{"compound": "TiW", "space_group": "Cmmm, No. 65", "method": "DFT (PBEsol)", "V/N [Å^3/atom]": 15.6}